Computed values

## Ti at the Σ5 (001) twist GB in fcc Al, one solute per 0.80 nm² of boundary area
r²SCAN results
remark: not checked against measurements; may depend on the cell's size
free-surface segregation energy from a substitutional site in bulk Al (negative if bound) (solute at its most stable site on either fracture surface): 0.01 eV